Q: What does r2SCAN+rVV10 give for one Sn adatom on free-standing monolayer h-BN with a four-atom hole (one N and its three neighbours) whose 6 rim atoms are replaced by O (remark: this method missed its lab check)?
A: The binding energy (at its deepest site, against the free atom, positive if bound) is 0.57 eV, the energy relative to the free atom (at the transition state for passing through) is 0.70 eV, the energy relative to bulk Sn (at its deepest site) is 2.82 eV, the energy relative to bulk Sn (at the transition state for passing through) is 4.09 eV, the energy relative to an adatom on the pristine sheet (at its deepest site) is -0.01 eV and the energy relative to an adatom on the pristine sheet (at the transition state for passing through) is 1.25 eV.

Q: What does r2SCAN on PBEsol geometries give for randomly placed Si atoms on V sites in V3Si in Pm-3n (6.2 per 100 lattice sites, or 8% of the V sites)?
A: The rough share of the projected density of states at the Fermi level (on V) is 99 % and the rough share of the projected density of states at the Fermi level (on Si) is 1 %.

Task: estimate the r2SCAN+rVV10 result for rutile TiO2 with 1 Ti replaced by Be and 2 O by F in a supercell of 16 formula units (most favorable arrangement found, P1 symmetry, no external stress) (remark: not checked against measurements; the rutile cell is partly reconstructed; the rutile cell can't hold a distortion that may lower it).
Answer: effective coordination number of Be 3.7, largest displacement of Be from its ideal site 1.50 Å, largest displacement of O from its ideal site 0.27 Å and largest displacement of F from its ideal site 0.19 Å

Task: estimate the ωB97X-D3(BJ) result for gaseous RhS2 (name: rhodium disulfide) (remark: a ground state's spin is unsure; a species has a lower, rearranged form).
Answer: zero-point energy 0.072 eV

Q: What does r2SCAN+rVV10 give for cubic rocksalt (B1) GaN with calcium and zirconium substituting 8.33% and 8.33% of the cations, respectively (σ = 0, single SQS configuration, Ga40Ca4Zr4N48)?
A: The volume per cation site is 21.03 Å³.

Q: What does r2SCAN+rVV10 give for interstitial Cr in 3R-MoS2 in R3m (remark: a lower state may be missing)?
A: The unpaired electrons (charge +2) is 4, the unpaired electrons (charge +1) is 5, the unpaired electrons (charge 0) is 4, the local moment on the Cr atom (charge +2, in its PAW sphere) is 3.18 μB, the local moment on the Cr atom (charge +1, in its PAW sphere) is 3.43 μB and the local moment on the Cr atom (charge 0, in its PAW sphere) is 3.40 μB.

Task: estimate the B2GP-PLYP-D3(BJ)//ωB97X-D3(BJ) result for the gas-phase dissociative ionization e⁻ + SiH3(NsBu2) → SiH2(NsBu2)⁺ + H + 2 e⁻ (remark: not checked against measurements).
Answer: thermochemical threshold energy at 0 K 9.54 eV

Task: estimate the rev-vdW-DF2//r2SCAN+rVV10 result for the reaction Hf(OiPr)4 → Hf(OiPr)3* + OiPr* (Hf(OiPr)4 = tetraisopropoxohafnium) at a full inhibitor layer of butanethiol (bound by BuSH → C4H9S* + ½ H2; 5.7 per nm²), less one molecule per cell, on bare Ru(0001) (1.57 nm² cell) (remark: not checked against measurements; from a constrained structure, not a true saddle).
Answer: transition-state energy (relative to the separated reactants) 3.34 eV, activation barrier (from the adsorbed state) 4.19 eV and shift of the transition-state energy by the inhibitor (inhibited less uninhibited surface, each at its best site) 5.52 eV

Q: What does r2SCAN+rVV10 give for the reaction C2H5* → H* + C2H4(g) (β-hydride elimination; the group's β H atom goes to a surface Ga atom that is two bonds from its site) at two bonded surface atoms (Ga-C2H5 and bare As) on otherwise clean GaAs(111)A-2×2 (1.66 nm² cell)?
A: The H-Ga distance at the transition state (a bond that the reaction forms) is 1.66 Å, the C-H distance at the transition state (a bond that the reaction breaks) is 1.77 Å, the Ga-C distance at the transition state (a bond that the reaction breaks, shorter of two) is 2.35 Å, the Ga-C distance at the transition state (a bond that the reaction breaks, longer of two) is 3.30 Å and the lower bound on the transition state's imaginary frequency is 629 cm-1.

Q: What does B2GP-PLYP-D3(BJ)//ωB97X-D3(BJ) give for the gas-phase dissociative electron attachment e⁻ + BH2(NMe3) → BH(NMe3) + H⁻ (remark: not checked against measurements; a ground state's spin is unsure)?
A: The thermochemical threshold energy at 0 K is 3.64 eV.

Q: What does rev-vdW-DF2 give for the elementary step SiClF* + * → SiCl* + F* on Mo3Si(110) with Si termination?
A: The F-Si distance in the transition state (breaking bond) is 1.84 Å, the magnitude of the transition state's imaginary frequency (rigid slab) is 90 cm-1, the net Bader charge on the adsorbate in the transition state is -0.58 e and the zero-point correction to the forward barrier is -0.02 eV.

Task: estimate the r2SCAN+rVV10//rev-vdW-DF2 result for the Si/Ti-terminated (131) surface of C54-type TiSi2 with an adsorbed C6H6 layer (lattice constants a < b < c) (1.11 nm² of surface per periodic cell) (remark: not checked against measurements; a forced packing, past saturation).
Answer: mean adsorption energy per adsorbate (negative if bound) (3.6 per nm²) -0.53 eV

Q: What does r2SCAN+rVV10 give for the reaction Ru(EtCp)2 → C14H17Ru* + H* (by C-H scission, on the surface's metal atoms; Ru(EtCp)2 = bis(ethylcyclopentadienyl)ruthenium) at a full inhibitor layer of trimethoxy(propyl)silane (bound by Si(nPr)(OMe)3 → SiC5H13O2* + CH3O*; 1.7 per nm²), less one molecule per cell, on bare TiN(100) (1.78 nm² cell) (remark: not checked against measurements; a higher saddle may lie on the way; from a constrained structure, not a true saddle; its electronic state is in doubt; other bonds change too)?
A: The transition-state energy (relative to the separated reactants) is 0.16 eV, the activation barrier (from the adsorbed state) is 1.24 eV and the shift of the transition-state energy by the inhibitor (inhibited less uninhibited surface, each at its best site) is -0.17 eV.

Task: estimate the B2GP-PLYP-D3(BJ)//ωB97X-D3(BJ) result for the gas-phase dissociative ionization e⁻ + PH2(OtBu) → PH(OtBu) + H⁺ + 2 e⁻ (remark: not checked against measurements).
Answer: thermochemical threshold energy at 0 K 16.71 eV

Task: estimate the G0W0@r2SCAN + r2SCAN relaxation energies result for Ta replacing B in Al7BN8 in Cm, #8 (atomically ordered alloy) (remark: spin-orbit coupling matters here, and is left out; less sure for a partly filled d or f shell; the host's gap may be too narrow; not converged with the cell's size; not checked against measurements).
Answer: transition level above valence band (+2/+1) 3.35 eV

Task: estimate the r2SCAN-D4//ωB97X-D3(BJ) result for gaseous MoOF (name: fluorooxomolybdenum) (remark: not checked against measurements).
Answer: vertical ionization energy 8.73 eV, adiabatic ionization energy 8.61 eV, vertical electron affinity 1.04 eV, adiabatic electron affinity 1.09 eV and anion vertical detachment energy 1.11 eV

Q: What does DD-r2SCAN give for Rh on Si's site in beta-Si3N4 in P63/m (in its lowest form at each charge) (remark: the supercell may bias an open shell's anisotropy; not checked against measurements)?
A: The lowest principal value of the elastic dipole (positive if it expands the crystal) (charge 0) is 1.2 eV, the middle principal value of the elastic dipole (positive if it expands the crystal) (charge 0) is 10.2 eV and the highest principal value of the elastic dipole (positive if it expands the crystal) (charge 0) is 18.2 eV.

Task: estimate the DFT (r2SCAN) result for antipolar orthorhombic (Pbca) ZrO2 with uncompensated vacancies on 1.56% of the O sites (stress-free, Zr32O63 cell) (remark: not checked against measurements).
Answer: energy relative to the polar Pca21 phase -11.4 meV per formula unit

Q: What does RPBE//rev-vdW-DF2 give for CoH(PF3)2(ads) → CoH(PF3)(ads) + PF3(ads) on CoSi2(111) with Si termination (remark: this method puts whole depositions too far uphill)?
A: The reaction energy (each species adsorbed separately) is -1.00 eV.

Q: What does r2SCAN+rVV10 give for polar Pca2₁ orthorhombic HfO2 ((011) film at +3% in-plane biaxial strain, single-domain switching, polar and nonpolar (spacer) layers trading places) (remark: not checked against measurements)?
A: The switching barrier is 53.6 meV per formula unit, the spontaneous polarization (half the charge switched along c) is 43.8 μC/cm² and the spontaneous polarization (normal to the film) is 30.0 μC/cm².

Task: estimate the r2SCAN+rVV10 result for the initially bare AlN(10-10) surface at HBr coverage of 9.7 nm⁻² (simulation cell with a 0.93 nm² cross-section parallel to the surface) (remark: a rebuilt layer, which a real surface needn't reach).
Answer: mean Bader charge (added H bonded to 1 N) 0.40 e and mean H-N bond length (added H bonded to 1 N) 1.026 Å

Q: What does DFT (PBEsol) give for ZrO2:In (6.25 cat%) in the monoclinic P21/c phase with compensating V_O on 1.56% of sites (Zr30In2O63 SQS supercell, one configuration, matched to the polar phase's (001) plane at 0% biaxial strain, own lowest-energy orientation) (remark: not checked against measurements)?
A: The mean static permittivity (at fixed strain) is 20.3, the static permittivity normal to the film (at fixed strain, with its long axis along the film's normal and its twofold axis in the film's plane) is 16.9, the mean optical permittivity is 5.27, the lowest principal static permittivity (at fixed strain) is 16.7, the middle principal static permittivity (at fixed strain) is 21.8 and the highest principal static permittivity (at fixed strain) is 22.5.

Q: What does HSE06-D3(BJ) on r2SCAN+rVV10 geometries give for a 5-layer stack of BN in Ab Bc Cb Ba Ac stacking (stacking listed bottom to top, anions in uppercase) (remark: not checked against measurements)?
A: The electrostatic potential step (vacuum above minus below) is 346.3 mV and the out-of-plane 2D polarization (positive upward) is 3.066 pC/m.

Q: What does r2SCAN-D4/SMD//B3LYP-D4 give for the aqueous-phase reaction in which HO2⁻ oxidizes the Ge-Ge bond of the germanium model cluster Ge(GeH3)2F-GeH3 (multistep oxidation in 1 M etchant with 3 extra explicit solvent waters) (remark: this method missed its lab check; the change with temperature is unreliable; ωB97M-V's barriers for Ge and SiGe are far above those from measured etch rates)?
A: The log10 of the Eyring rate per bond in s⁻¹ (80 °C, 1 mol/L of etchant) is 7.2.